Calculated properties

the reaction Rh(CH2CHCH2)(CO)2* → Rh(CH2CHCH2)(CO)* + CO* on Rh(111) precovered with 7.9 O per nm², 1.01 nm² cell
functional: harmonic transition-state theory on optB88-vdW//rev-vdW-DF2
remark: the same calculation in rev-vdW-DF2 missed its lab check on clean surfaces' barriers; the layer rearranges into a higher form than its reference, and a lower one may exist; the saddle has no imaginary mode on a rigid slab; the search may have missed a lower arrangement of the layer; may be too fast, as any rise to the separated fragments isn't counted
log10(k_f/s⁻¹) at 200 °C: 7.5
log10(k_f/s⁻¹) at 300 °C: 8.5
log10(k_f/s⁻¹) at 400 °C: 9.2

Mg at the coincidence interface of Mo(110) with Si-terminated 3C-SiC(111), substituting on the most open Mo site, one solute atom per 0.84 nm², matched at 6:5 surface cells, rotated by 19.5°, SiC strained by 2.3% and 0.2%
functional: r2SCAN
remark: not checked against measurements; an idealized interface, with no sites tried inside the SiC
segregation energy ΔE_seg from a bulk Mo substitutional site (negative if bound): -0.63 eV

elementary step SiH2I2* → SiHI2* + H* on CoSi(100) (Co/Si termination, CH2CHCH2 precoverage 3.4 nm⁻²), slab cell with a surface area of 1.17 nm²
functional: RPBE//rev-vdW-DF2
remark: the layer rearranges into a higher form than its reference, and a lower one may exist; it may split as it lands; the reactant is unbound in this method, so this means little; the top lies below the separated reactants or products
transition-state energy relative to the adsorbed reactant: -0.18 eV

monoclinic ZnGaInO4 (P2/m), gallium-site rhodium, Ga and Zn ordered in rows, charge 0, spin 1, about Cs symmetry, nucleus: O with 2 Zn at 1.96 to 1.97 Å, 1 Rh at 2.02 Å and 1 Ga at 2.08 Å, 2.02 Å from the atom with the most spin
functional: r²SCAN on HSE06 geometries
¹⁷O nuclear quadrupole coupling e²Qq/h: -2.86 MHz
net spin within the atom's Voronoi cell: 0.199 electrons

wurtzite Ga0.67Sc0.33N(0001) thin-film capacitor with its top and bottom W(110) electrodes shorted together, 8 cation planes thick, ordered alloy with zigzag chains of the rarer cation, bcc W strained to fit the film, single domain, at the interface that the polarization points away from
functional: r²SCAN+rVV10
remark: not checked against measurements; an interface reacted
vertical distance between the outermost film cations and the electrode's surface plane: 2.51 Å
buckling of the first electrode layer: 0.30 Å
QTAIM charge per unit area on the closer half of the electrode: 5.46 e/nm²
mean QTAIM charge of the outermost N atoms in the film: -1.56 e
maximum height of the film's N atoms above its outermost cation plane: 2.57 Å

cubic AlSc (Pm-3m), aluminum-site copper, element-rich limits at μ_i = μ_i(pure element) or where a vacancy formation energy reaches zero, other compounds neglected
functional: r2SCAN
remark: not checked against measurements
Cu impurity formation energy in the Sc-rich limit, referenced to bulk Cu: -0.58 eV
Cu impurity formation energy in the Al-rich limit, referenced to bulk Cu: 0.40 eV

a Si dangling bond (backed by two Si and one O) near the interface of HfO2 on Si(001), 0.4 Å into the Si from interface 1, the upper (001) face of Si against HfO2, total charge 0, reaction: Si• + HCl → Si-Cl + H
functional: RPBE
remark: one path at one site in one model; the released atom ends up bonded, not free; a doubtful saddle; no saddle lies above both ends; more than one step, with one saddle converged; r2SCAN's zero-point terms may not suit the hybrids; not checked against measurements
apparent activation energy relative to the separated neutral dangling bond and gas-phase HCl: 1.64 eV

ordered Hf0.5Zr0.5O2 (Pc), hafnium-site strontium, total spin moment of 1 μB in the -1 charge state and 0 μB in the -2 charge state
functional: HSE06
remark: one charge is never the lowest (negative U); such barriers missed their lab check, and real ones can be far lower
classical e⁻ capture barrier (CCD curve crossing, q_initial = -1): 1.12 eV

In-Ga-O in the amorphous phase (In:Ga at. ratio 1:1), O atom (neighbours Ga at 1.82 Å (which has 4 O), Ga at 2.08 Å (4 O), In at 2.15 Å (6 O), In at 2.27 Å (6 O); 2.36 Å from the defect) at an O vacancy (charge 0; the missing O was bonded to 1 In and 2 Ga; nearest metals In at 1.5 Å, Ga at 1.8 Å, Ga at 2.5 Å, Ga at 3.0 Å and Ga at 3.6 Å), broadening width 1 eV, energies corrected to reproduce the experimental peak in ZnO
functional: LAK with a full core hole on r²SCAN geometries
remark: such values missed their lab check; a learned potential made the glass
O K-edge onset energy (σ = 0.25 Mb): 531.88 eV
O K-edge absorption centroid position in the 528–548 eV window: 538.70 eV
position of the 1st of 4 absorption peaks at the O K edge: 533.9 eV
position of the 2nd of 4 oxygen K-edge absorption peaks: 538.5 eV
O K-edge absorption peak energy (3rd of 4 peaks): 541.7 eV
oxygen K-edge absorption peak energy (4th of 4 peaks): 546.5 eV

amorphous Ga-Zn oxide (Ga:Zn = 1:2), O atom (bonded to 3 Zn; 3.40 Å from the defect) at an O vacancy (charge +2; the missing O was bonded to 2 Ga and 1 Zn; nearest metals Zn at 2.8 Å, Ga at 2.9 Å, Ga at 3.0 Å, Zn at 3.0 Å and Ga at 3.3 Å)
functional: HSE06 on r²SCAN geometries
remark: such values missed their lab check; a learned potential made the glass; includes a lasting rearrangement of the glass
¹⁷O NMR quadrupolar coupling parameter C_Q: 4.30 MHz

monoclinic ZrO2, complex formed by oxygen-site chlorine and zirconium-site tantalum, charge 0, spin 1, on the O site with 3 Zr at a mean 2.09 Å, about C1 symmetry, nucleus: Zr with 7 O at 2.05 to 2.28 Å, 3.19 Å from the atom with the most spin
functional: HSE06
remark: hardly checked against measurements for such a metal; the isotropic part is numerically unsure by about 3 MHz; the isotropic part lacks core polarization
isotropic component of the ⁹¹Zr hyperfine tensor: 4.11 MHz

(CH3)3CNH2(ads) → CH3C(CH2)(CH3)NH2(ads) + H(ads) on acetylacetonate-covered Ir(111) (3.1 ligands/nm²), 1.61 nm² cell, acac: acetylacetonate
functional: harmonic transition-state theory on RPBE//rev-vdW-DF2
remark: the layer has a lower arrangement that the search missed; the layer rearranges into a higher form than its reference, and a lower one may exist; the search may have missed a lower arrangement of the layer; any barrier to entering the layer is left out; may be too fast, as any rise to the separated fragments isn't counted
decadic logarithm of the reactive sticking coefficient at 300 °C in the absence of blocking by the layer: -31.3

β-SiC, silicon-site iron, 3C polytype, charge -1, spin 5/2, about Td symmetry, nucleus: Fe with 4 C at 2.00 to 2.01 Å, part of the defect and with the most spin
functional: PBEsol on HSE06 geometries
remark: transition-metal guests' couplings missed their lab check; the orbital term is left out, and may be large
isotropic ⁵⁷Fe hyperfine coupling constant A_iso: -7.02 MHz
axial component T of the ⁵⁷Fe hyperfine tensor (A∥ = a_iso + 2T): 0.00 MHz

clean W(110), band of the antisymmetric W-C stretch of C bonded to O and three W (one mode per cell) at the reacting site after the step Ru(dmbd)(CO)3 → Ru(dmbd)(CO)2* + CO* (dmbd = 2,3-dimethylbutadiene), 1.1 nm² per periodic cell
functional: r²SCAN+rVV10
remark: the product may have lower forms
mean bond distance of the stretching bonds: 2.076 Å
Cartesian interatomic force constant along the bond: 11.3 eV/Å²
band composition (share of the assigned motion): 53 %

second transition state in the aqueous cleavage of the Si-O bond of Si(CH3)(OH)2-OH (a cluster model of a low-k organosilicate) by water (helped by H3PO4), 3 further explicit waters, etchant at 1 mol/L, associative path; at this point: Si-O breaks and 2 H transfers
functional: B3LYP-D4/C-PCM
Si–O distance to the leaving group: 2.033 Å
absolute value of the imaginary frequency: 296 cm⁻¹

NH2/NH-terminated β-Si3N4(10-10) with 4.5 NH2 nm⁻² and 4.5 NH nm⁻², Al atom (bonded to 3 Cl, and to 2 N of the surface) of intact adsorbed AlCl3, at a coverage of 0.76/nm²
functional: r²SCAN ΔSCF on r²SCAN+rVV10 geometries
remark: its lab check passed, but had no case like this; its calibration, in a metal, may not carry over
Al 2p3/2 core ionization energy (relative to the vacuum level of the surface with no adsorbate, calibrated using one experimental peak): 78.81 eV

e + ZrCl4(AsH3) → Cl + ZrCl3(AsH3)+ + 2e (dissociative ionization, gas phase)
functional: CCSD(T)//ωB97X-D3(BJ)
remark: not checked against measurements
thermochemical threshold at 0 K: 11.16 eV

hydroxylated monoclinic HfO2(-111), with 2.3 terminal OH and 2.3 bridging OH per nm², surface Hf atom (bonded to 6 O, and to N of the adsorbate; 1.8 Å below the adsorbate-free surface's top heavy atom) beside intact adsorbed HNEtMe, coverage 0.76 per nm²
functional: r²SCAN+rVV10
shortest Hf-O bond distance: 2.09 Å
maximum Hf–O bond length: 2.26 Å
Hf–N bond length to the adsorbate: 2.44 Å

gaseous AlMe2(OCH2CF3), name: dimethyl(2,2,2-trifluoroethoxo)aluminium
functional: CCSD(T)//ωB97X-D3(BJ)
remark: not checked against measurements
vertical ionization potential: 10.22 eV
adiabatic ionization potential with rearrangement of the cation: 8.94 eV
EA_ad: 0.26 eV
vertical detachment energy (VDE) of the anion: 1.18 eV

zinc-blende GaSb (F-43m), complex formed by an antimony vacancy and hydrogen in an interstitial position, global-minimum configuration found for each charge state
functional: DD-r²SCAN
remark: not checked against measurements
charge-state transition level (2+/0) referenced to the VBM: 0.14 eV
pressure coefficient of ε(+2/0) − E_V: -105 meV/GPa
pressure coefficient of the (+2/0) transition level relative to the conduction band, as depth below the CBM: 250 meV/GPa

bixbyite In2O3 (Ia-3), complex formed by indium-site zinc and fluorine in an interstitial position, global-minimum configuration found for each charge state
functional: DD-r²SCAN
remark: the supercell may bias an open shell's anisotropy; not checked against measurements
minimum dE_f/dε over defect orientations for biaxial tensile strain in the (001) plane, q = -1, E_F at the VBM: -63 meV/%
maximum dE_f/dε over defect orientations for biaxial tensile strain in the (001) plane, q = -1, E_F at the VBM: -24 meV/%
minimum ∂E_form/∂ε over orientations, uniaxial tension along [110] with lateral relaxation, charge state -1, Fermi level at E_v: -73 meV/%
maximum strain derivative of the defect formation energy over orientations, uniaxial tension along [110], charge state -1, Fermi level at the VBM: 29 meV/%

H–I bond scission of HI* to H* + I* over the Si termination of CoSi2(111)
functional: rev-vdW-DF2
remark: this method missed its lab check; probably too high; no saddle, as the path falls straight to the products
energy of the highest point on the proposed path relative to the adsorbed reactant: 0.08 eV
energy of the highest point on the proposed path relative to the gas-phase reactant: -0.22 eV

orthorhombic Si2N2O (Cmc21), complex formed by silicon-site boron and an oxygen vacancy, global-minimum configuration found for each charge state
functional: HSE06
remark: it may have changed its form; not checked against measurements
E_form(ε_biax = -2%) − E_form(ε_biax = 0), (001) plane, q = -1, E_F = E_V: -94 meV

tetragonal Al3Os2 (I4/mmm), free-standing 1.18 nm diameter [110] nanowire, 35 atoms/cell, cell formula Al21Os14
functional: r2SCAN
remark: this method missed its lab check on elements' work functions; partly reconstructed from the ideal cut; magnetic here, unlike the bulk, perhaps spuriously
work function Φ: 4.32 eV